Computed values

[r2SCAN+rVV10//rev-vdW-DF2] cleavage reaction N₂H₄(a) → 2 NH₂(a) on the N(CH₃)₂-covered Mo(110) facet (2.7 N(CH₃)₂ per square nanometre), lateral cell area: 1.12 nm² (remark: the same calculation in rev-vdW-DF2 missed its lab check on clean surfaces' barriers; any barrier to entering the layer is left out): apparent activation energy relative to the gas-phase reactant = -1.20 eV
[RPBE//rev-vdW-DF2] reaction N2H4* → 2 NH2* on Ir(111) precovered with 2.5 Me-amd per nm², 1.61 nm² cell, Me-amd: N,N'-dimethylacetamidinate (remark: any barrier to entering the layer is left out): apparent activation energy relative to the gas-phase reactant = 0.28 eV